Calculated properties

With r²SCAN+rVV10, we obtain for a C atom (in C6H19HfN3; bonded to 3 H and N; C-N 1.46 Å; one of 4 alike) of reacted Hf(NMe2)4 (split into C6H19HfN3 (with H from the slab, on Hf and O) and C2H7N (with H from the slab, with no bond to the surface)) on hydroxylated monoclinic HfO2(-111), with 2.3 terminal OH, 2.3 bridging OH and 2.3 H2O per nm² (coverage 0.76 per nm²) (remark: other products may be lower) a shortest bond length C-H of 1.09 Å, a longest bond length C-H of 1.10 Å and a height above the adsorbate-free surface's top heavy atom of 0.8 Å.
With RPBE//rev-vdW-DF2, we obtain for Al(C2H5)F(a) → AlF(a) + C2H5(a) at the Al-terminated NiAl(100) surface (remark: this method puts whole depositions too far uphill) a reaction energy (each species adsorbed separately) of -0.39 eV.
Calculations on an In atom (bonded to 6 O; 3.26 Å from the defect) at interstitial H (charge -1; as H on metal; nearest metals Ga at 1.9 Å, Ga at 2.0 Å, In at 2.0 Å, Zn at 2.6 Å and In at 3.3 Å) in a-InGaZnO (In:Ga:Zn = 2:3:1) with DFT (r2SCAN) (remark: not checked against measurements; a learned potential made the glass; usually not the lowest form at this charge; without the cell's charged background, about 0.2 eV higher per unit of positive charge; with the core hole its sign may differ) yield an initial-state In 1s binding-energy shift (relative to its element's mean in the defect-free film) of 0.07 eV and an initial-state In 1s binding-energy shift (relative to the same atom without the defect) of 0.03 eV.
With ωB97M-V//r²SCAN+rVV10, we obtain for the reaction Al* + 3 F* + N2H4(g) → Al vacancy + AlF3(N2H4)(g) at a top Al atom (originally bonded to 3 F and 3 O) on surface-fluorinated α-Al2O3(0001), 10.2 F nm⁻² (after surface restructuring, in a cell of 1.37 nm²) (remark: not checked against measurements; the surface has many rebuilt forms, and lower ones may exist) an overall reaction energy per atom removed of 2.85 eV.
Calculations on an O atom (neighbours Zn at 1.97 Å (which has 4 O), In at 2.04 Å (6 O), In at 2.09 Å (5 O)) in amorphous In-Ga-Zn oxide (In:Ga:Zn = 2:1:2) (defect-free, quenched sample 6, 1 eV broadening, energy scale calibrated to ZnO's measured peak) with LAK with a full core hole on r²SCAN geometries (remark: not checked against measurements; a learned potential made the glass) yield a peak cross-section of the O K-edge absorption (1st of 3 peaks) of 0.92 Mb, a peak cross-section of the O K-edge absorption (2nd of 3 peaks) of 0.74 Mb and a peak cross-section of the O K-edge absorption (3rd of 3 peaks) of 0.44 Mb.
Calculations on the band of the Ge-H stretch of GeH3 bonded to Si (the higher in wavenumber of 2 such; one mode per cell) at the reacting site after the step GeH4(g) → GeH3* + H* (at the two atoms of one dimer (bare Si and bare Sn)) on clean Si(001)-2×1 (2.4 nm² cell) with r²SCAN+rVV10 (remark: not checked against measurements; the product may have lower forms) yield an infrared intensity (per cell, field normal to the surface) of 32 km/mol.
Calculations on an O atom (neighbours Ga at 1.83 Å (which has 4 O), Zn at 1.98 Å (5 O), Zn at 2.02 Å (4 O), In at 2.24 Å (6 O); 2.24 Å from the defect) at an O vacancy (charge +2; the missing O was bonded to 2 Ga and 2 Zn; nearest metals Ga at 2.1 Å, Zn at 2.2 Å, Zn at 2.3 Å, Ga at 2.4 Å and In at 3.4 Å) in amorphous InGaZnO4 (cooled at 3 K/ps) (1 eV broadening, energy scale calibrated to ZnO's measured peak) with r²SCAN with a full core hole (remark: not checked against measurements; a learned potential made the glass) yield a peak cross-section of the O K-edge absorption (1st of 4 peaks) of 1.01 Mb, a peak cross-section of the O K-edge absorption (2nd of 4 peaks) of 0.69 Mb, a peak cross-section of the O K-edge absorption (3rd of 4 peaks) of 0.60 Mb and a peak cross-section of the O K-edge absorption (4th of 4 peaks) of 0.79 Mb.
With RPBE at r²SCAN's lattice, we obtain for the Si_B–v_B pair in c-boron nitride (charge +1, Cs symmetry, atom: the defect's Si, with 4 N as neighbours) (remark: the ground state's spin is unsure) a single-atom (Einstein) wavenumber (stiffest axis, with all other atoms held) of 699 cm-1.
With harmonic transition-state theory on optB88-vdW//rev-vdW-DF2, we obtain for the reaction SiH2I2* → SiH2I* + I* on Si-terminated NbSi2(10-12) precovered with 5.2 I per nm² (1.53 nm² cell) (remark: the same calculation in rev-vdW-DF2 missed its lab check on clean surfaces' barriers; the surface itself rearranges; an adsorbed state may be short-lived; a lower path, on which other bonds change too, may exist) a log10 of the backward rate constant in s⁻¹ (300 °C, per site at unit coverages) of -5.2.
With DFT (r2SCAN), we obtain for Ca interstitial in a-ZrO2 (in charge state +2, mean value across supercells) (remark: a learned potential made the glass) a Bader charge of Ca (at the transition state of migration) of 1.52 e, a net spin moment (at the transition state of migration) of 0.0 μB, a distance from Ca to its nearest atom (at the transition state of migration) of 2.10 Å and a strain energy of the glass (at the transition state of migration) of 4.38 eV.
Calculations on a Hf atom (bonded to 4 N, and to Cl of the surface) of intact adsorbed Hf(NMe2)4 on Cl-terminated Si0.5Ge0.5(100)-(2×1) (one Cl per dimer atom) (adsorbate coverage of 0.82 per nm²) with PBEsol ΔSCF on r²SCAN+rVV10 geometries (remark: its lab check passed, but had no case like this; one random arrangement of the alloy; its calibration, in a metal, may not carry over; at best metastable, as a reacted form is lower; less sure for a transition metal in a compound) yield a core-level Hf 4f7/2 binding energy (from the vacuum level of the adsorbate-free surface, calibrated to one measured line) of 20.74 eV.
Calculations on the reaction Ru(acac)2(CO)* → Ru(acac)(CO)* + acac* on Al/Ru-terminated RuAl(110) (acac: acetylacetonate) with r²SCAN+rVV10//rev-vdW-DF2 (remark: this method puts whole depositions too far uphill; the slab's lower magnetic state isn't used) yield a reaction energy (each species adsorbed separately) of -0.53 eV.
Calculations on the gas-phase dissociative ionization e⁻ + AlCl2(StBu) → AlCl(StBu)⁺ (rearranged) + Cl + 2 e⁻ with CCSD(T)//ωB97X-D3(BJ) (remark: not checked against measurements) yield a thermochemical threshold energy at 0 K of 11.66 eV.
With DFT (LDA), we obtain for (Er, H) co-doped rutile TiO2 (1 Ti-site Er and 1 interstitial H in 16 f.u.) (minimum-energy configuration among those examined, no residual stress, sp. gr. P1, rutile parent-cell axes (a ≤ b)) (remark: not checked against measurements; the rutile cell can't hold a distortion that may lower it) a lattice constant a of 4.532 Å, a lattice constant b of 4.631 Å, a lattice constant c of 2.956 Å, a volume per formula unit of 31.02 Å³ and a largest deviation of a cell angle from 90° of 0.8 degrees.
With r²SCAN on HSE06 geometries, we obtain for the point defect Au_Si in 3C-silicon carbide (3C polytype, charge -2, spin 1/2, about Cs symmetry, nucleus: C with 4 Si at 1.87 to 1.90 Å, 6.38 Å from the atom with the most spin, mean of 2 alike) a net spin on the atom (in its Voronoi cell) of 0.020 electrons.
Calculations on interstitial Ti in NbB2 in P6/mmm with DFT (r2SCAN) (remark: not checked against measurements; the ideal crystal is unstable in this method; it pushes an atom of B off its site) yield a solution energy (against bulk Ti) of 9.31 eV.
With ωB97M-V/C-PCM//B3LYP-D4, we obtain for the reaction HCl + Al(NH2)2(NH3)(NHAl(NH2)2(NH3)) → AlCl(NH2)2(NH3) + Al(NH2)3(NH3) in aqueous solution (non-ionized species at 1 mol·L⁻¹ in pure water, solvent not modeled explicitly) (remark: checked against only a few measurements) a Gibbs energy of reaction at 25 °C of -100.0 kJ/mol.
Calculations on atomic F on the Al/Ir-terminated IrAl(110) surface (the most weakly bound atom of an adsorbed layer of 5.9 F atoms/nm² (3 per cell), with the others left on the surface, most stable site) with rev-vdW-DF2 yield a largest displacement of a host atom (in the cell, from all its F atoms together) of 0.62 Å and a strain energy of the host lattice (in the cell, from all its F atoms together) of 1.10 eV.
Calculations on a bilayer of α-In2Se3-type Al2Te3 (fourfold side down) sliding from AbBcA BcCaB to AbBcA CaAbC stacking (sites lettered from the bottom, anions in capitals) with DFT (LDA) (remark: not checked against measurements) yield a lattice constant (fixed at the lone layer's) of 4.035 Å.
Calculations on the reaction Pt(CH2CHCH2)2* → Pt(CH2CHCH2)(CH2CHCH)* + H* on Si-terminated PtSi(011) (axes b < a < c) precovered with 3.8 N(CH3)2 per nm² (supercell area of 1.58 nm²) with r²SCAN+rVV10//rev-vdW-DF2 (remark: the same calculation in rev-vdW-DF2 missed its lab check on clean surfaces' barriers; it binds differently on the clean surface) yield an energy of the transition state less that on the clean surface, both relative to the gas of 2.60 eV.
With DFT (PBEsol), we obtain for Au in Fm-3m (in tension along [100], other stresses relaxed) (remark: past the first instability in r2SCAN) a true tensile stress (at 7.5% tensile strain) of 4.47 GPa.
Calculations on AlI3 on Al/Co-terminated CoAl(110) with 6.6 preadsorbed Cl atoms/nm² (supercell area of 0.91 nm²) with optB88-vdW//rev-vdW-DF2 (remark: the same calculation in rev-vdW-DF2 missed its lab check on clean surfaces; the layer rearranges into a higher form than its reference, and a lower one may exist) yield an adsorption energy (negative if bound) of -1.49 eV.
Calculations on a Zn atom (bonded to 4 O; 3.93 Å from the defect) at an O vacancy holding two H (charge +2; as one H on metal and a hydroxyl; the missing O was bonded to 1 In and 2 Zn; nearest metals Zn at 1.7 Å, In at 2.1 Å, Zn at 2.5 Å, In at 3.4 Å and In at 3.5 Å) in amorphous In-Zn-O with In:Zn = 2:1 with DFT (r2SCAN) (remark: not checked against measurements; a learned potential made the glass; without the cell's charged background, about 0.2 eV higher per unit of positive charge; with the core hole its sign may differ) yield an initial-state Zn 1s binding-energy shift (relative to its element's mean in the defect-free film) of -0.13 eV and an initial-state Zn 1s binding-energy shift (relative to the same atom without the defect) of 0.07 eV.
Calculations on the reaction Hf(N(CH3)2)2(NH2)(Cp)* + H* → Hf(N(CH3)2)(NH2)(Cp)* + HN(CH3)2* on Hf/N-terminated HfN(100) with RPBE//rev-vdW-DF2 (remark: this method puts whole depositions too far uphill) yield a reaction energy (each species adsorbed separately) of -0.05 eV.
Calculations on the point defect Cd_V in vanadium nitride (VN) in No. 187 with DFT (r2SCAN) (remark: a structure wasn't relaxed in its final electronic state) yield a Bader charge of Cd of 0.90 e, a magnetic moment of Cd of 0.03 μB, a relaxation volume of 8.0 Å³, a shortest Cd-N distance of 2.22 Å and a shortest Cd-V distance of 2.63 Å.
With DFT (r2SCAN), we obtain for the Si_Hf–W_Hf pair in HZO (HfZrO4) in No. 7 (polar orthorhombic phase, Hf and Zr in alternate (001) planes, charge +2, C1 symmetry, further mode above the host's phonon bands: the only one, largest on an O with 1 W, 2 Zr and 5 O as neighbours) a harmonic wavenumber of 836 cm-1.
Calculations on MeOH adsorbed on GaN(0001), with H on three in four of the top Ga atoms (adsorbed without dissociation, 0.95/nm²) with r²SCAN+rVV10 (remark: the slab has an unscreened polarization field) yield a deformation energy of the surface of 0.21 eV, a deformation energy of the adsorbate of 0.05 eV, an interaction energy of the deformed adsorbate and surface of -1.79 eV, a nonlocal dispersion term of the adsorption energy of -0.22 eV, a zero-point energy change on adsorption of 0.07 eV and a highest harmonic wavenumber of the adsorbate of 3445 cm-1.
With rev-vdW-DF2, we obtain for an ordered monolayer of the carboxylic acid C13H26O2 (R-COOH → RCOO* + H*, R = dodecyl, H* on a surface anion) on uncoated RuO2(110) substrate (Γ = 3.4 molecules nm⁻², 2/cell) (remark: this kind of calculation missed its lab check; r2SCAN+rVV10's magnetism here may be an artefact; such changes were mostly too negative; without spin, though the layer may be magnetic) a change in work function on coating of -0.87 eV.
Calculations on the point defect W_Zr in monoclinic zirconia (charge -1, spin 3/2, about C1 symmetry, nucleus: W with 6 O at 2.03 to 2.23 Å, part of the defect and with the most spin) with DD-PBE0 on HSE06 geometries (remark: transition-metal guests' couplings missed their lab check; much of the isotropic part may be the PAW potential's error; the PAW potential made test molecules' isotropic parts too large; the orbital term is left out, and may be large; the isotropic part lacks core polarization) yield an isotropic ¹⁸³W hyperfine coupling a of -176 MHz.
Calculations on IrCl3 adsorbed on Si-terminated IrSi(011) (axes b < a < c) precovered with 12.7 H per nm² (1.57 nm² cell) with RPBE//rev-vdW-DF2 (remark: the same calculation in rev-vdW-DF2 missed its lab check on clean surfaces; it may split as it lands; a bond is so stretched that an adsorbate may be little more than its pieces; an adsorbed state may be short-lived) yield a change in adsorption energy from the clean surface (positive if weaker) of 0.77 eV.
With r²SCAN on r²SCAN+rVV10 geometries, we obtain for a surface O atom (bonded to H and Zn, and to Al of the adsorbate; accepting an H bond from O; 0.1 Å above the adsorbate-free surface's top heavy atom) beside the adsorbed product of the step O-H* + AlMe3 → O-AlMe2* + CH4 on hydroxylated ZnO(10-10) surface of wurtzite with 3.0 terminal OH, 3.0 bridging OH and 3.0 H2O molecules per nm² (adsorbate coverage of 0.75 per nm²) (remark: the product may have lower forms) a Bader charge of O (ground state) of -1.39 e and a Bader charge of O (with the core hole, counting its charge) of -0.90 e.
With r²SCAN+rVV10//rev-vdW-DF2, we obtain for the surface step WOF4* + H* → WOF3* + HF* on the Si-terminated (112) surface of tetragonal WSi2 with 7.2 pre-adsorbed H per nm² (supercell area of 1.24 nm²) (remark: the same calculation in rev-vdW-DF2 missed its lab check on clean surfaces' barriers; the layer rearranges into a higher form than its reference, and a lower one may exist) an activation barrier from the separately adsorbed reactants of 1.47 eV.